Computed values

WC predicts that a neutral Vac_Si center (site 4 of 5) in trigonal GeSi5 (P3m1) (germanium-rich, 24 atoms/cell) (remark: doubtful: it includes the strain energy of another functional's geometry) has a formation energy of 3.15 eV.

PBE predicts that a neutral Vac_Ga center (site 1 of 2) in orthorhombic ordered Ga0.75Al0.25Sb (Pmm2) (32-atom supercell, elemental reference states) (remark: doubtful: it includes the strain energy of another functional's geometry) has a formation energy of 1.56 eV.

MACE-MPA-0+D3(BJ) (machine-learned potential) predicts that a neutral H_i center in tetragonal ordered Zr0.5Ti0.5O2 (I41/a) (24-atom supercell, elemental reference states) has a formation energy of 0.09 eV.

PBEsol predicts that a neutral Vac_Ti center in cubic STO (Pm-3m) (35-atom supercell, elemental reference states) has a formation energy of 15.44 eV.

PBEsol gives a neutral Vac_As center in trigonal ordered In0.25Ga0.75P0.75As0.25 (P3m1) (32-atom supercell, elemental reference states) a formation energy of 3.04 eV.

PET-OMat-S (machine-learned potential) gives a neutral Vac_N center (site 2 of 2) in beta-germanium(IV) nitride (germanium-rich, 28 atoms/cell) a formation energy of 2.17 eV.

EAM (force field) predicts that a neutral Nb_i center in bcc niobium metal (32-atom supercell, elemental reference states) has a formation energy of 4.66 eV.

PBEsol gives a neutral Li_i center in ferroelectric lithium tantalate (R3c) (40-atom supercell, elemental reference states) (remark: doubtful: it includes the strain energy of another functional's geometry) a formation energy of -0.38 eV.

MACE-MPA-0 (machine-learned potential) gives a neutral Vac_Ge center in rhombohedral germanium monoselenide (R3m) (germanium-rich, 32 atoms/cell) a formation energy of 0.02 eV.

LDA gives a neutral Al-on-Ga antisite in Al3GaN4 (Pm-3m) (32-atom cell, from the pure elements) (remark: doubtful: it includes the strain energy of another functional's geometry) a formation energy of -2.67 eV.

vdW-DF-C09 predicts that a neutral Te_Se center in trigonal Cd3S2Se3TeZn3 (P31m) (36-atom supercell, elemental reference states) (remark: doubtful: it includes the strain energy of another functional's geometry) has a formation energy of 0.37 eV.

r2SCAN predicts that a neutral Cd_i center in trigonal Cd3S2Se (P3m1) (36-atom supercell, elemental reference states) (remark: doubtful: it includes the strain energy of another functional's geometry) has a formation energy of 1.93 eV.